Task: estimate the DFT (r2SCAN) result for a self-trapped-hole peroxide center with net charge +2 in amorphous In-Zn mixed oxide ([In]:[Zn] = 1:5) (on atoms within a few Å of an O site at the top of the valence band, originally bonded to Zn at 1.94 Å, Zn at 1.99 Å, Zn at 2.03 Å, Zn at 2.06 Å, Fermi level at the conduction band minimum, against the perfect film) (remark: a learned potential made the glass; not checked against measurements, and a related check on crystals missed; one site in one model; includes a lasting rearrangement of the glass; the holes would rather be in the valence band).
Answer: defect formation energy E^f[X^q] for q = +2 2.86 eV

Task: estimate the r²SCAN+rVV10 result for the removal of one surface atom as H2O(g) on hydroxylated monoclinic HfO2(-111), with 2.3 terminal OH and 2.3 bridging OH per nm², after adsorbing 1.5 HF per nm² (1.31 nm² cell) (remark: not checked against measurements; an upper bound).
Answer: energy cost of removal at the easiest site found, with any ligands abstracted from the surface 1.33 eV